EuZnSbF [P4/nmm], at 300 K / r2SCAN / frequency below which heat is carried in 100 nm grains (50%) 50 cm-1 / frequency below which heat is carried in 100 nm grains (90%) 100 cm-1
LaCaAsTe [R3m], at 300 K / r2SCAN+rVV10 / frequency below which heat is carried in 100 nm grains (50%) 64 cm-1 / frequency below which heat is carried in 100 nm grains (90%) 121 cm-1
YLaO3 [P2_1/m], at 300 K / r2SCAN / frequency below which heat is carried in 100 nm grains (50%) 72 cm-1 / frequency below which heat is carried in 100 nm grains (90%) 270 cm-1
UGdH2I4 [P-6m2], at 300 K / r2SCAN+rVV10 / frequency below which heat is carried in 100 nm grains (50%) 52 cm-1 / frequency below which heat is carried in 100 nm grains (90%) 92 cm-1
MnCo4S8 [C2/m], at 600 K / r2SCAN / frequency below which heat is carried in 100 nm grains (50%) 88 cm-1 / frequency below which heat is carried in 100 nm grains (90%) 172 cm-1
Rb2Th2S5 [Cmce], at 300 K / r2SCAN+rVV10 / frequency below which heat is carried in 100 nm grains (50%) 38 cm-1 / frequency below which heat is carried in 100 nm grains (90%) 136 cm-1
Mg2GeO4 [Imma], at 300 K / r2SCAN / frequency below which heat is carried in 100 nm grains (50%) 119 cm-1 / frequency below which heat is carried in 100 nm grains (90%) 321 cm-1
GaFeAg2O4 [P-3m1], at 300 K / r2SCAN+U / frequency below which heat is carried in 100 nm grains (50%) 116 cm-1 / frequency below which heat is carried in 100 nm grains (90%) 265 cm-1
ZrIn3Y3Te8 [R-3m], at 300 K / r2SCAN+rVV10 / frequency below which heat is carried in 100 nm grains (50%) 38 cm-1 / frequency below which heat is carried in 100 nm grains (90%) 143 cm-1
RuFeBa2O6 [Fm-3m], at 600 K / r2SCAN+U / frequency below which heat is carried in 100 nm grains (50%) 95 cm-1 / frequency below which heat is carried in 100 nm grains (90%) 283 cm-1
perovskite CrErO3, at 600 K / r2SCAN+U / frequency below which heat is carried in 100 nm grains (50%) 73 cm-1 / frequency below which heat is carried in 100 nm grains (90%) 310 cm-1
Pr2O2Te [I4/mmm], at 600 K / r2SCAN / frequency below which heat is carried in 100 nm grains (50%) 84 cm-1 / frequency below which heat is carried in 100 nm grains (90%) 397 cm-1
WTe2 [P-6m2], at 300 K / r2SCAN+rVV10 / frequency below which heat is carried in 100 nm grains (50%) 58 cm-1 / frequency below which heat is carried in 100 nm grains (90%) 93 cm-1
HoSeF [Pnma], at 600 K / r2SCAN / frequency below which heat is carried in 100 nm grains (50%) 52 cm-1 / frequency below which heat is carried in 100 nm grains (90%) 141 cm-1
VCrSrO5 [C2/c], at 600 K / r2SCAN+U / frequency below which heat is carried in 100 nm grains (50%) 84 cm-1 / frequency below which heat is carried in 100 nm grains (90%) 388 cm-1
In2Sr3As4 [C2/c], at 600 K / r2SCAN+rVV10 / frequency below which heat is carried in 100 nm grains (50%) 36 cm-1 / frequency below which heat is carried in 100 nm grains (90%) 125 cm-1